First-principles data

Calculations on Dy2NiAs2 [P6_3/mmc] with HSE yield an intrinsic conductivity per unit relaxation time (σ/τ) at T = 300 K of 84 ×10¹⁸ per Ω m s, an intrinsic conductivity per unit relaxation time (σ/τ) at T = 600 K of 88 ×10¹⁸ per Ω m s and an intrinsic conductivity per unit relaxation time (σ/τ) at T = 900 K of 92 ×10¹⁸ per Ω m s.

With r2SCAN+SOC, we obtain for AgZnInSe3 [Cm] (remark: The undoped crystal's own electrons and holes change the coefficient by 10 μV/K or more up to 10¹⁹ per cm³ at 600 K and up to 10¹⁹ at 900 K, and the second set's often at heavier doping and lower temperature too. Those values, of which some even have their sign reversed, hang on the gap, and on giving electrons and holes the same relaxation time. r2SCAN usually makes a gap too narrow. HSE06 gives these bands a gap of 0.93 eV) a σ/τ in the direction of maximum conductivity at zero doping and T = 300 K of 0.0014 ×10¹⁸ per Ω m s, a σ/τ in the direction of maximum conductivity at zero doping and T = 600 K of 0.15 ×10¹⁸ per Ω m s, a σ/τ in the direction of maximum conductivity at zero doping and T = 900 K of 0.84 ×10¹⁸ per Ω m s, a second-largest eigenvalue of the σ/τ tensor at zero doping and 300 K of 0.00086 ×10¹⁸ per Ω m s, a second-largest eigenvalue of the σ/τ tensor at zero doping and 600 K of 0.10 ×10¹⁸ per Ω m s and a second-largest eigenvalue of the σ/τ tensor at zero doping and 900 K of 0.56 ×10¹⁸ per Ω m s.